Simulation summary

Ba2SrYS4 (P2/m) by r2SCAN+rVV10 → shear modulus 36.1 GPa, Young's modulus 90.3 GPa, Poisson ratio 0.25, density 4.37 g/cm³, hydrostatic bulk modulus 60.1 GPa, universal anisotropy index 1.1
SrMg3Ga2 (C2/m) by r2SCAN → elastic constant (C11) 64.2 GPa, elastic constant (C12) 32.6 GPa, elastic constant (C13) 27.7 GPa, elastic constant (C22) 79.5 GPa, elastic constant (C23) 20.7 GPa, elastic constant (C33) 70.8 GPa
Pd15AlSn4 (P4/mmm) by r2SCAN → interband ε2 (0.5 eV) 43, interband ε2 (0.75 eV) 37, interband ε2 (1 eV) 37, interband ε2 (1.25 eV) 51, interband ε2 (1.5 eV) 48, interband ε2 (2 eV) 33
Li2CaMnCl8 (P-1) by r2SCAN+U+rVV10 → electron mass (at 5° from [01−1]) 0.79 m_e, electron mass (at 21° from a) 4.1 m_e, electron mass (at 18° from [1−1−1]) 16 m_e
Sr3Pt2Zn9 (Immm) by r2SCAN → colour CIELAB (L*) 85, colour CIELAB (a*) -2, colour CIELAB (b*) 11, colour CIELAB (C*) 11
Mo2Co3Ir3 (P-6m2) by r2SCAN → plasma frequency 3.58 eV, rms Fermi velocity 3.90 ×10⁵ m/s, resistivity times mean free path 16.9 ×10⁻¹⁶ Ω m², lowest plasma frequency 3.45 eV, highest plasma frequency 3.64 eV, resistivity times mean free path along best axis 16.9 ×10⁻¹⁶ Ω m²
Cs2RuCl4F2 (I4/mmm) by r2SCAN+rVV10 shifted to the HSE06 gap → computed onset above band gap 1.18 eV, onset of direct absorption at 10 per μm 4.38 eV, direct absorption at 589 nm 0.00 per μm, efficiency of an ideal solar cell 0.5 μm thick by direct absorption 1.5 %
ordered Cs0.5Rb0.25K0.25I (P2/m) by r2SCAN+rVV10 → quadrupole coupling size (K) 0.414 MHz, highest NQR line (K) 0.210 MHz
HgAsS2 (C2) by r2SCAN+rVV10 → electron mass within layers 0.65 m_e, electron density of states mass 0.73 m_e, effective density of conduction states at 300 K 1.6e+19 per cm³, distance to the next conduction band 1.05 eV, hole mass 0.63 m_e, hole mass within layers 0.53 m_e
PdZnIn (Cmcm) by r2SCAN → permittivity at 633 nm (ε1) -4.8, permittivity at 633 nm (ε2) 17
BaSrNi (C2/m) by r2SCAN+rVV10 → energy of formation 0.02 eV/atom
La6BiSe5 (C2/m) by r2SCAN+rVV10 → permittivity at 633 nm (ε1) 2.2, permittivity at 633 nm (ε2) 2.6